Simulation summary

We ran GGA-PBEsol on Cu3TeSe (Pm) (2 + 2 superlattice) and found that its volume is 17.5 Å³/atom. When SnZrSSe3 (P3m1) (2 + 2 superlattice) is calculated with PBE+D3(BJ) (remark: doubtful: the gap is so narrow that the bands may be inverted), the hole mass (harmonic mean over directions) is 0.273 m_e. When antiperovskite InTi3C is calculated with GGA-PBEsol, the volume is 14.8 Å³/atom. We ran GGA-PBE on InAlGa2As2Sb2 (Pm) (3 + 3 superlattice) (remark: doubtful: it includes the strain energy of another functional's geometry) and found that its formation energy is -0.23 eV/atom.